one H2 molecule on free-standing monolayer 1H-MoSe2 with a vacancy of one Mo and three of its Se neighbours (cut from the upper face), dissociated and chemisorbed by r2SCAN+rVV10 (remark: the defect has reconstructed, with an atom moved to another site; one such state, which may not be the lowest) => height of its centre of mass above the sheet's mid-plane 0.49 Å, COM-to-defect-center distance projected onto the sheet plane 1.88 angstrom, Bader charge of the molecule's atoms together -0.65 e, closest H(molecule)···Mo(sheet) contact 1.86 angstrom, H-H distance between the molecule's formerly bonded atoms 2.322 Å, maximal single-atom displacement in the host sheet 0.45 angstrom